DFT (r2SCAN) run on monoclinic ZnCdGa4O8 (C2/m, #12), +3.6% shear strain between [001] and [010] finished: nearest-neighbor distance averaged over all atoms = 1.927 Å, shortest Zn–neighbor distance in the first coordination shell = 2.046 Å, maximum first-shell bond length around zinc = 2.160 Å
MS1 run on trigonal ordered Sn0.5Ge0.5C3 (P3m1, #156) finished: D(E) averaged from about 0.2 eV below to about 0.2 eV above EF = 0.148 states/eV per atom